## monoclinic HfO2 [P21/c], Be on Hf's site, charge -2, atom: Hf with 7 O at 2.02 to 2.28 Å and 1 Be at 2.61 Å, 2.6 Å from the defect
r2SCAN ΔSCF results
remark: such values missed their lab check, which had only other elements; the frozen core may make Hf's shifts 10 to 20% too large
Hf 4f core-level binding energy shift from the defect-free crystal: -0.34 eV
Hf 4f BE shift due to initial-state effects, relative to the perfect lattice: -0.33 eV
final-state relaxation contribution to the Hf 4f BE shift from the perfect-lattice value: -0.01 eV

## monoclinic HfO2(001)/amorphous SiO2 stack, Hf atom (bonded to 5 O at 2.02 to 2.44 Å and 1 Hf at 3.73 Å; 2.1 Å from the defect's centre; 1.5 Å into the monoclinic HfO2 from the interface) at an O vacancy (charge -2; 1.8 Å into the monoclinic HfO2 from the interface) in a stack
r2SCAN ΔSCF on HSE06 geometries results
remark: atoms' shifts narrowly missed their lab check; one small model of the interface; the frozen core made Hf's shifts 21% too large in test molecules
Hf 4f core-level shift relative to the same atom in the defect-free structure: -1.89 eV

## amorphous HfO2 film with TiN(001) top and bottom electrodes and 5.2 × 10¹⁴ cm⁻² of extra oxygen, Hf atom (bonded to 7 O at 2.07 to 2.36 Å; 2.9 Å from the defect's centre; 2.7 Å into the amorphous HfO2 from the electrode's outer plane) at O on N's site (in the electrode's outer plane) in a stack
LAK ΔSCF on r2SCAN geometries results
remark: atoms' shifts narrowly missed their lab check; one small model of the interface; the stack has a lower, rebuilt form; the shift's zero is unsure by a few tenths of an eV; the frozen core made Hf's shifts 21% too large in test molecules
Hf 4f binding energy minus its average over sites 3 to 5.5 Å from the metal in amorphous HfO2 without the defect: 0.32 eV